SnPbGeSi (space group Pmm2) by PW91 => electronic DOS in a window of about ±0.4 eV centered on the Fermi energy 0.095 states/eV per atom
Hf2WSiO8 (space group I-4m2) by GGA-PBE (remark: doubtful) => electronic DOS in a window of about ±0.4 eV centered on the Fermi energy 0.448 states/eV per atom
Mo6NiS8 (space group R-3), P = 8 GPa by DFT-LDA => electronic DOS in a window of about ±0.4 eV centered on the Fermi energy 0.594 states/eV per atom, highest spin moment of any atom 0.000 μ_B
Ge5C7 (space group P3m1), -3% biaxial strain in (0001), no Poisson relaxation by rVV10 => electronic DOS in a window of about ±0.4 eV centered on the Fermi energy 0.145 states/eV per atom, energy relative to the unstrained structure 27.04 meV/atom, mean in-plane normal stress in the tension-positive convention -12.68 GPa